Calculated properties

HSE06 on r²SCAN geometries gives an H atom (of a hydroxyl; nearest O at 0.997 and 1.76 Å; its O has Ga at 1.86 Å (which has 4 O), Ga at 1.93 Å (4 O)) at interstitial H (charge +1; as a hydroxyl; nearest metals Ga at 2.4 Å, Ga at 2.5 Å, Zn at 2.9 Å, Zn at 3.1 Å and Ga at 3.2 Å) in low-density amorphous InGaZnO4 (5.24 g/cm³) (remark: such values missed their lab check, which had only other elements; a learned potential made the glass) a ²H NMR quadrupolar coupling parameter C_Q of 0.202 MHz and an EFG asymmetry parameter η of 0.14.

HSE06 on r²SCAN geometries gives an H atom (neighbours Ga at 1.69 Å (which has 3 O), Ga at 1.77 Å (3 O); nearest O at 2.50 and 2.57 Å) at an O vacancy holding one H (charge +1; as H on metal; the missing O was bonded to 3 Ga; nearest metals Ga at 1.7 Å, Ga at 1.9 Å, Ga at 2.0 Å, Zn at 3.5 Å and Zn at 3.5 Å) in amorphous indium gallium zinc oxide with an atomic ratio of In:Ga:Zn = 1:3:2 (remark: such values missed their lab check, which had only other elements; a learned potential made the glass) a ²H NMR quadrupolar coupling parameter C_Q of 0.072 MHz and an EFG asymmetry parameter η of 0.20.